Computed values

Formula & Symmetry & Case & Theory & Remark & Result \\
\hline
GaN & - & Sc$_{\mathrm{Ga}}$-N$_{\mathrm{i}}$, M$_{tot}$ = 2 μ_B at q = +1, M$_{tot}$ = 1 μ_B at q = 0 & DD-r²SCAN & such values missed their lab check & relaxation energy in charge state +1, from the equilibrium geometry of charge state 0 1.01 eV; Huang–Rhys factor in charge state +1, starting from the geometry of charge state 0 35; effective mode energy in charge state +1, one-dimensional +1/0 configuration coordinate 26 meV; relaxation energy in charge state 0, from the equilibrium geometry of charge state +1 1.30 eV; Huang–Rhys factor in charge state 0, starting from the geometry of charge state +1 27; effective mode energy in charge state 0, one-dimensional +1/0 configuration coordinate 45 meV \\
amorphous gallium zinc oxide with an atomic Ga:Zn ratio of 1:1 & - & Ga atom (bonded to 4 O at 1.82 to 1.88 Å) (the higher in coupling of 2 such), pristine, quenched model 3 & LAK on r²SCAN geometries & such values missed their lab check; a learned potential made the glass & ⁷¹Ga NMR quadrupolar coupling parameter C_Q 13.7 MHz \\
amorphous indium zinc oxide with an atomic In:Zn ratio of 5:1 & - & O atom (neighbours In at 2.05 Å (which has 4 O), In at 2.15 Å (5 O), In at 2.25 Å (5 O), In at 2.38 Å (6 O); 2.63 Å from the defect) at an O vacancy (charge +2; the missing O was bonded to 2 In and 2 Zn; nearest metals Zn at 2.3 Å, In at 2.4 Å, In at 2.4 Å, Zn at 2.7 Å and In at 3.8 Å) & r²SCAN with half a core hole & such values missed their lab check; a learned potential made the glass & change in oxygen K-edge X-ray absorption onset energy from that of the same atom without the defect -0.42 eV; defect-induced shift of the same atom's O K-edge absorption centroid -0.32 eV \\
fluorinated wurtzite ZnO(10$\bar{1}$0) with 11.9 F per nm² & - & C atom (bonded to 3 H and Si; one of 3 alike) of intact adsorbed SiMe3(NMe2), adsorbed at an areal density of 0.75/nm² & HSE06 ΔSCF on r²SCAN+rVV10 geometries & its lab check passed, but had no case like this; the surface is metastable, as it has a lower form; a bond of the surface opens & C 1s binding energy (referenced to the vacuum level of the adsorbate-free surface, calibrated to one measured line) 290.82 eV \\
W & Im-3m & ordered alloy with Ta on 1 of 16 W sites, neutral W15Ta cell of symmetry Pm-3m, in tension along [100], other stresses relaxed & r2SCAN & - & transverse strain perpendicular to the loading direction and to [010] at 1% tensile strain -0.3 %; transverse strain perpendicular to the loading direction and to [010] at 2.5% tensile strain -0.6 %; transverse strain perpendicular to the loading direction and to [010] at 5% tensile strain -1.3 %; transverse strain perpendicular to the loading direction and to [010] at 7.5% tensile strain -2.0 %; transverse strain perpendicular to the loading direction and to [010] at 10% tensile strain -2.7 %; transverse strain perpendicular to the loading direction and to [010] at 12.5% tensile strain -3.5 % \\
α-cristobalite SiO$_2$(101) surface with 4.9 single silanol groups per nm² & - & band of the bend of OH bonded to Hf and Si (the lower in wavenumber of 2 such; one mode per cell) at the reacting site before the step Hf-O-H* + SiH(NMe2)3 → Hf-O-SiH(NMe2)2* + HNMe2 (earlier: HfCl4 binds at O-H and loses Cl as HCl, then H2O replaces the grafted group's Cl with OH, releasing HCl (three times)), 1.6 nm² per periodic cell & r²SCAN+rVV10 & less sure, as it couples to atoms that were held & share of the assigned vibration in the band 63 % \\
a-InGaZnO (In:Ga:Zn = 3:2:1) & - & Ga atom (bonded to 4 O; 3.07 Å from the defect) at an O vacancy holding one H (charge +1; as H on metal; the missing O was bonded to 2 In and 1 Ga; nearest metals In at 1.9 Å, In at 2.1 Å, Ga at 2.7 Å, Ga at 3.1 Å and Ga at 3.4 Å) & r2SCAN & such values missed their lab check; a learned potential made the glass & ⁷¹Ga NMR quadrupolar coupling parameter C_Q -21.5 MHz; EFG asymmetry parameter η 0.24 \\
Fe on Ga's site near the interface of Al2O3 on GaN(0001) & - & 3.4 Å into the GaN from interface 1, the Ga face, (0001), of GaN against Al2O3 & HSE06 & one site in one model; shallow levels aren't counted & thermodynamically stable charge state for E$_F$ at the GaN valence band maximum 0.00 e; favored charge state under n-type-limit conditions, E$_F$ = E$_C$ of GaN -1 e \\
bixbyite Sc$_2$O$_3$ & - & Mg$_{\mathrm{Sc}}$-N$_{\mathrm{O}}$, q = 0, point group C1 & HSE06 at r²SCAN's lattice & - & N–O bond length at the defect 1.530 Å; interatomic distance d_Mg–O from the defect Mg, averaged over 2 adjacent O atoms 2.012 Å \\
WC & P-6m2 & interstitial Cl, Cl takes a site of C and pushes that atom out, under 1 bar each of HCl and H2, if no compound forms & r²SCAN+rVV10 on rescaled r²SCAN geometries & not checked against measurements; the small cell strains the interstitial, raising its energy & log₁₀ solubility of Cl (Cl/host atomic ratio) at 100 °C -132.0; log₁₀ solubility of Cl (Cl/host atomic ratio) at 400 °C -75.4; log₁₀ solubility of Cl (Cl/host atomic ratio) at 800 °C -49.1 \\
Cu(CH3N(CH3)CH2C(CH3)O) adsorbed on Al/Cu-terminated η2-CuAl(001) (axes b < c < a) & - & - & rev-vdW-DF2 & this method missed its lab check & ΔE$_{form}$, energy zero set by solid Cu and CH$_4$, H$_2$O, NH$_3$ and H$_2$ gases 3.29 eV \\
clean (100)-oriented molybdenum surface & - & recoil ejection of Mo from the surface, 25° off-normal (outward) kick at a random open azimuth to the topmost Mo with 9 Mo-Mo bonds to the surface, 8.699 eV, one trajectory, 0.79 nm² cell, 0 K & r²SCAN molecular dynamics & - & magnetization integrated over the atomic spheres of the Mo at 14.05 fs 0.00 Bohr magnetons; magnetization integrated over the atomic spheres of the Mo at 30.96 fs 3.30 Bohr magnetons; magnetization integrated over the atomic spheres of the Mo at 46.84 fs 3.76 Bohr magnetons; magnetization integrated over the atomic spheres of the Mo at 67.02 fs 4.07 Bohr magnetons; magnetization integrated over the atomic spheres of the Mo at 88.89 fs 4.25 Bohr magnetons; magnetization integrated over the atomic spheres of the Mo at 115.78 fs 4.36 Bohr magnetons \\
gas-phase dissociative ionization e⁻ + ScEt2(NH2) → ScEt2⁺ (rearranged) + NH2 + 2 e⁻ & - & - & PBE0-D3(BJ)//ωB97X-D3(BJ) & not checked against measurements & thermodynamic threshold (T = 0 K) 9.57 eV \\
β-Ga2O3 & C2/m & Zn on Ga's site next to interstitial H, charge +1, spin 1/2, on the Ga site with 4 O at a mean 1.84 Å, about C1 symmetry, nucleus: O with 3 Ga at 1.86 to 2.01 Å, 2.43 Å from the atom with the most spin & PBEsol on HSE06 geometries & - & isotropic hyperfine interaction with the oxygen-17 nucleus -31.5 MHz; electron–nuclear dipolar coupling constant T for ¹⁷O (A∥ = A$_{iso}$ + 2T) -37.5 MHz; C$_Q$(¹⁷O) 1.50 MHz; Voronoi atomic spin population ρ 0.236 electrons \\
bulk CuCl2 & C2/m & etch reaction CuCl2(s) + CH3SH(g) → CuCl(SCH3)(g) + HCl(g) & rev-vdW-DF2//r²SCAN+rVV10 & only r2SCAN+rVV10 has a lab check's verdict & ΔE$_{rxn}$ per atom removed (overall reaction) 1.29 eV \\
(2×2) phase of fcc-site O on Pt(111) at 1/4 ML coverage & - & surface Pt atom (bonded to 9 Pt, and to Ru of the adsorbate; 0.8 Å below the adsorbate-free surface's top heavy atom) beside the adsorbed product of the step RuCp2 → C10H9Ru* + H* (RuCp2 dissociates at a C-H bond of a ring), adsorbed at an areal density of 0.94/nm² & PBEsol ΔSCF on r²SCAN+rVV10 geometries & its lab check passed, but had no case like this; the program warned about the relaxation's electronic state; the product may have lower forms & Pt 4f7/2 core-level binding energy (CLBE, Fermi-level reference, aligned to one measured peak) 70.82 eV; Pt 4f7/2 BE shift from the substrate signal -0.25 eV \\
amorphous In-Ga-Zn oxide (In:Ga:Zn = 2:3:1) & - & Ga atom (bonded to 5 O; 3.21 Å from the defect) at an O vacancy holding two H (charge 0; as two H on metals; the missing O was bonded to 1 In and 2 Ga; nearest metals Ga at 1.8 Å, In at 2.2 Å, Ga at 2.4 Å, Ga at 3.4 Å and Ga at 3.8 Å) & LAK on r²SCAN geometries & such values missed their lab check; a learned potential made the glass & ⁷¹Ga NMR quadrupolar coupling parameter C_Q 18.0 MHz \\
decomposition of surface-bound HCOOH to surface-bound CHOH and O on Rh(111) with 9.9 coadsorbed F atoms per nm² & - & slab cell with a surface area of 1.01 nm² & RPBE//rev-vdW-DF2 & the barrier may be too high, as the path starts above the reactants' lowest state; only an estimate, as no saddle converged & energy barrier for the surface reaction from the adsorbed initial state 3.07 eV; reverse reaction barrier with respect to separately adsorbed products 1.80 eV; E$_{TS}$ − E(gas-phase reactant) 2.50 eV \\
ScAl & Pm-3m & W migration by the vacancy mechanism, starting from W on Sc's site and a vacancy of Sc, whose lowest pair has W moved to Al's site & r2SCAN & not checked against measurements; the host rearranges differently round the pair and the lone vacancy & solute–vacancy binding enthalpy at 0 K (positive when the pair is bound) 0.83 eV \\
[Ni(C$_6$H$_5$N$_3$)$_2$(H$_2$O)$_4$]2+ (solvent: water) & - & octahedral, triplet, ligand bound by 2 ring N, protonated at ring N ×2; ligand, in any protonation state: benzotriazole & ωB97M-V/SMD//B3LYP-D4 with no outer waters & - & HOMO eigenvalue -9.280 eV; LUMO energy level (E$_{LUMO}$, potentially a diffuse state) 0.150 eV; continuum solvation energy -723.6 kJ/mol; electric dipole moment with respect to the center of mass 10.46 D \\
amorphous gallium zinc oxide with an atomic Ga:Zn ratio of 5:1 & - & O atom (bonded to 2 Ga and 2 Zn; 2.81 Å from the defect) at an O vacancy (charge 0; the missing O was bonded to 3 Ga; nearest metals Ga at 1.5 Å, Ga at 1.6 Å, Ga at 2.3 Å, Ga at 3.4 Å and Ga at 3.4 Å) & HSE06 on r²SCAN geometries & such values missed their lab check; a learned potential made the glass; the sign means little, as η is near 1 & C_Q (e²qQ/h) of ¹⁷O -1.89 MHz \\
CuAu-type In$_{0.5}$Ga$_{0.5}$As & - & Si$_{\mathrm{In}}$-Vac$_{\mathrm{Ga}}$, In and Ga in alternate (001) planes (the real alloy is mostly random), charge -2, atom: As with 1 Ga at 2.43 Å and 2 In at 2.59 to 2.60 Å, 2.2 Å from the defect & r2SCAN & - & QTAIM atomic charge of As in the ground state -0.55 e; change in As Bader charge relative to the perfect crystal 0.14 e \\
amorphous Ga-Zn oxide (Ga:Zn = 2:1) & - & Ga atom (bonded to 4 O; 3.23 Å from the defect) at an O vacancy (charge 0; the missing O was bonded to 2 Ga and 1 Zn; nearest metals Zn at 1.6 Å, Ga at 1.7 Å, Ga at 2.4 Å, Ga at 3.1 Å and Ga at 3.2 Å) & r2SCAN & not checked against measurements; a learned potential made the glass; with the core hole its sign may differ & initial-state contribution to the Ga 1s binding energy shift from the average over Ga atoms in the defect-free film 0.06 eV; initial-state gallium 1s core-electron binding energy minus that of the same atom without the defect 0.15 eV \\
tetragonal SrTiO$_3$(001) with a SrO top layer, initially bare, after 14.9 HF per nm² are adsorbed & - & 1.21 nm² slab cell & r²SCAN+rVV10 & a rebuilt layer, which a real surface needn't reach; from a provisional projection & pre-modification mean ICOHP of the back bonds to O that survive, at surface Ti that becomes bonded to 1 added F -4.44 eV; post-modification mean ICOHP of surviving back bonds to O at surface Ti bonded to 1 added F -4.70 eV \\